At the r2SCAN level, Ni₄MnHf in F4̄3m shows a formation energy of -0.41 eV/atom.
At the r2SCAN level, B2 strontium oxide shows a density of 5.76 g/cm³, an energy above competing phases of 381 meV/atom and a cohesive energy of 4.91 eV/atom. Experimentally, SrO (Fm-3m) has a cohesive energy of 5.2 eV per atom (atomization enthalpy at 298 K, from measured heats, thermochemical cycle). Experimentally, SrO (rock-salt, Fm-3m) has a density of 5.1 g/cm³.